DFT results

Ca6HfS8 (space group Fm-3m); r2SCAN; lattice thermal conductivity in its best direction at 300 K by the Boltzmann equation in r2SCAN: 5.46 W/(m K)
Li2Pd2Si (space group I4/mmm); r2SCAN+rVV10; density: 6.08 g/cm³; energy above competing phases: 184 meV/atom; cohesive energy: 3.80 eV/atom; states at Fermi level: 0.34 per eV per atom
URuSi (space group Pnma); r2SCAN; density: 11.83 g/cm³; energy above competing phases: 28 meV/atom; states at Fermi level: 0.39 per eV per atom
RbW2O6 (space group R3m); r2SCAN; volume: 15.2 Å³ per atom
Bi2TeO6 (space group P21/c); r2SCANh; volume: 13.1 Å³ per atom
cubic perovskite SrFeO3; r2SCAN; volume: 11.2 Å³ per atom
KBa4Sb3O (space group I4/mcm); r2SCAN with the gap of HSE06, with independent particles; highest principal long-wave refractive index: 2.68; energy of the single oscillator that stands for its dispersion: 3.9 eV
BiMgF6 (space group R-3); r2SCAN; shear modulus: 24 GPa; Young's modulus: 52 GPa